Crystal; Space group; Theory; Result
trigonal Mg3In2N4; P-3m1; DFT (r2SCAN); "electronic permittivity 7.00; lowest optical vibration at Γ 75 cm⁻¹; highest vibration at Γ, with the longitudinal shift 671 cm⁻¹; mean frequency of the polar vibrations 165 cm⁻¹"
ZnAu2O4; C2/c; DFT (r2SCAN); bulk modulus 123 GPa
hexagonal RaBaNi2O6; P-6m2; Slack's formula on r2SCAN+U's elastic constants; lattice thermal conductivity at 300 K by Slack's formula 1.3 W/(m K)
orthorhombic RbGa3Ge3Te2; Amm2; DFT (r2SCAN); "density 5.04 g/cm³; energy above competing phases 97 meV/atom; cohesive energy 3.12 eV/atom; states at Fermi level 0.33 per eV per atom"
SrTa2Cl12; Pa-3; hybrid DFT (HSE06); calculated least direct gap 4.15 eV
TiPd7; Fm-3m; DFT (r2SCAN); "share of sunlight that a flat surface absorbs 31 %; plasmonic quality −ε1/ε2 at 633 nm 0.48; reflectance at 633 nm 63 %; transmittance of daylight through a film 10 nm thick 23 %; contrast of the reflectance between polarisations at 633 nm 0 points; ratio of the second-greatest to the greatest of the three principal plasma energies 1"
beta-lithium orthophosphate; -; DFT (r2SCAN); "shear modulus 46 GPa; Young's modulus 115 GPa"
monoclinic CaICl3; P2/m; HSE06, on the structure from r2SCAN+rVV10; electronic permittivity in HSE06 3.16
orthorhombic NaMgAlF6; Imma; DFT (r2SCAN); energy of formation -3.65 eV per atom
tetragonal LiGaGeSe4; I-4; r2SCAN+rVV10; "density 4.59 g/cm³; cohesive energy 3.48 eV/atom"
orthorhombic Cs2H(SH); Amm2; DFT (r2SCAN); "density 3.46 g/cm³; energy above competing phases 98 meV/atom; cohesive energy 2.44 eV/atom"
cubic Rb2KFeF6; Fm-3m; r2SCAN+U; energy of formation -2.95 eV per atom